First-principles data

[PBE0-D3(BJ)] the gas-phase reaction SbMe2(SH) → SbMe2 + SH: Sb-L bond length in the reactant (L = leaving ligand, bound through S) = 2.434 Å, total Wiberg-Mayer bond order to the leaving ligand = 0.93, relaxed force constant of the bond that breaks = 179 N/m, QTAIM charge of the leaving ligand in the reactant = -0.45 e, unrelaxed electronic dissociation energy = 281 kJ/mol